Calculated properties

| Crystal | Case | Functional | Remark | Result |
|---|---|---|---|---|
| Pca2_1 HfO<sub>2</sub> (111) slab in vacuum (5 cation layers) | polarization along c, 1 F⁻ adsorbed on the positive surface and 1 O replaced by F on the negative surface per 45 Å² cell | r²SCAN+rVV10 | not checked against measurements | mean bond length of F bound to 1 cation (at the polarization's positive face) 1.94 Å; mean Bader charge of F bound to 1 cation (at the polarization's positive face) -0.73 e; average bond length of 2-fold coordinated O at the positive polar surface 1.98 Å; average Bader charge of O_2c on the P+ surface -1.25 e; average bond length of 3-fold coordinated O at the positive polar surface 2.15 Å; average Bader charge of O_3c on the P+ surface -1.33 e |
| Pca2_1 Hf<sub>0.5</sub>Zr<sub>0.5</sub>O<sub>2</sub> (101) slab in vacuum (8 cation layers) | polar axis [001], Hf planes alternating with Zr planes, O → 2 F substitution at a coverage of 3 per 37 Å² on each surface | r²SCAN+rVV10 | not checked against measurements | mean bond length of F bound to 1 cation (at the polarization's negative face) 1.88 Å; mean Bader charge of F bound to 1 cation (at the polarization's negative face) -0.65 e; ⟨M–F⟩ bond length of 2-coordinated F at the negative polar (P⁻) termination 2.12 Å; mean Bader charge q<sub>B</sub> of fluorine with 2 cation neighbours at the negatively polarised face -0.74 e; ⟨M–F⟩ bond length of 3-coordinated F at the negative polar (P⁻) termination 2.16 Å; mean Bader charge q<sub>B</sub> of fluorine with 3 cation neighbours at the negatively polarised face -0.78 e |
| a free-standing (011) film of 8 cation layers cut from polar orthorhombic (Pca21) ZrO2 | polar axis c, with 3 × (O replaced by 2 F) on each face per 38 Å² cell | r²SCAN+rVV10 | not checked against measurements | mean bond length of F bound to 1 cation (at the polarization's positive face) 1.93 Å; mean Bader charge of F bound to 1 cation (at the polarization's positive face) -0.70 e; average bond length of 2-fold coordinated F at the positive polar surface 2.15 Å; average Bader charge of F_2c on the P+ surface -0.76 e; average bond length of 3-fold coordinated O at the positive polar surface 2.11 Å; average Bader charge of O_3c on the P+ surface -1.29 e |